[DFT (r2SCAN)] Ba5Pd6 (Cmmm, no. 65): rigidity modulus = 15 GPa, Young's modulus = 41 GPa
[r²SCAN+rVV10] CoHF3 (P2_1/c, no. 14): rigidity modulus = 21 GPa, Young's modulus = 56 GPa
[r²SCAN+rVV10] Tb2PbTe (I4_1/amd, no. 141): rigidity modulus = 37 GPa, Young's modulus = 92 GPa
[r²SCAN+rVV10] Sm16RuZn7Sb32 (I-42m): rigidity modulus = 35 GPa, Young's modulus = 89 GPa
[DFT (r2SCAN)] Ce2W2Si2C (C2/m, no. 12): rigidity modulus = 68 GPa, Young's modulus = 172 GPa
[r²SCAN+rVV10] Ti2InN MAX phase: rigidity modulus = 101 GPa, Young's modulus = 250 GPa
[r²SCAN+rVV10] Ca2Au3Pb2 (R-3m, no. 166): rigidity modulus = 24 GPa, Young's modulus = 64 GPa
[DFT (r2SCAN)] SrNi2Ge (P6_3/mmc, no. 194): rigidity modulus = 36 GPa, Young's modulus = 94 GPa
[DFT (r2SCAN)] Sc4Pt3Ga (R-3m, no. 166): rigidity modulus = 41 GPa, Young's modulus = 111 GPa
[DFT (r2SCAN)] MnRuAs2 (P2_1/m, no. 11): rigidity modulus = 65 GPa, Young's modulus = 162 GPa
[r²SCAN+rVV10] tetragonal spinel LiZnNbO4 (P4322): rigidity modulus = 52 GPa, Young's modulus = 137 GPa
[DFT (r2SCAN)] Ba3Pd2Zn3 (Cmcm, no. 63): rigidity modulus = 12 GPa, Young's modulus = 32 GPa